DFT results

1. Ba2TiTaO6 [P4/mmm], neutral Ba vacancy, 30-atom cell: BLYP DOS near EF (about ±0.4 eV) 0.131 states/eV per atom
2. Ta2W3CN4 [#187]: rSCAN DOS near EF (about ±0.4 eV) 0.367 states/eV per atom
3. ZrTi2N3 [I4/mmm]: r²SCAN+SOC DOS near EF (about ±0.4 eV) 0.395 states/eV per atom
4. Mn2P [#189], point defect Sb_{P} (site 2 of 2), site fraction 1/9: PBEsol DOS near EF (about ±0.4 eV) 0.933 states/eV per atom, spin polarisation near the Fermi level 20.40 %, total spin magnetic moment of the cell 28.72 μ_B, maximum site-projected spin moment 2.776 μ_B
5. InGaNAs [R3m], neutral As-on-Ga antisite, 28-atom cell: PBE DOS near EF (about ±0.4 eV) 0.152 states/eV per atom
6. TaP [#187], point defect Te_{P}, doped with 12.5% tellurium and biaxially strained by -1.2% in the (0001) plane: PBEsol DOS near EF (about ±0.4 eV) 0.224 states/eV per atom
7. Mo2CuAl5 [P4/mmm], Hg substituting for Al (next to 6 Al, 2 Cu and 4 Mo), 10% Hg: LDA (remark: doubtful) DOS near EF (about ±0.4 eV) 0.303 states/eV per atom
8. TiNbO4 [#22]: PBEsol (remark: doubtful) DOS near EF (about ±0.4 eV) 0.504 states/eV per atom, spin polarisation near the Fermi level 39.41 %